{"compound": "calcium copper nitride (CaCuN)", "space_group": "I4/mmm", "method": "PBE", "magnetic moment [μB per atom]": 0.00}
{"compound": "KAg2AsO4", "space_group": "I-42m", "method": "r²SCAN", "magnetic moment [μB per atom]": 0.00}
{"compound": "TlBiTe2", "space_group": "P63/mmc", "method": "r2SCAN+rVV10", "magnetic moment [μB per atom]": 0.00}
{"compound": "erbium aluminum nitride (ErAlN₂)", "space_group": "R3̄m", "method": "r²SCAN", "remark": "4f moments left out", "magnetic moment [μB per atom]": 0.00}
{"compound": "lanthanum nickel platinum boride (LaNi₂PtB)", "space_group": "Imma", "method": "r²SCAN", "magnetic moment [μB per atom]": 0.00}
{"compound": "CrTcF6", "space_group": "I4/mmm", "method": "r2SCAN+U", "magnetic moment [μB per atom]": 0.00}
{"compound": "scandium iridium carbide (Sc₃IrC₄)", "space_group": "C2/m", "method": "PBE", "magnetic moment [μB per atom]": 0.00}
{"compound": "Pr2ZnO4", "space_group": "Cmce", "method": "r²SCAN", "remark": "4f moments left out", "magnetic moment [μB per atom]": 0.00}
{"compound": "manganese copper telluride (MnCu₄Te₂)", "space_group": "R3̄m", "method": "r2SCAN+rVV10", "magnetic moment [μB per atom]": 0.00}
{"compound": "K2OsSbO6", "space_group": "Imma", "method": "r²SCAN", "magnetic moment [μB per atom]": 0.00}
{"compound": "InCl", "space_group": "P63/mmc", "method": "PBE", "magnetic moment [μB per atom]": 0.00}
{"compound": "monoclinic wolframite-type CuWO4", "space_group": "P2/c", "method": "r²SCAN", "magnetic moment [μB per atom]": 0.00}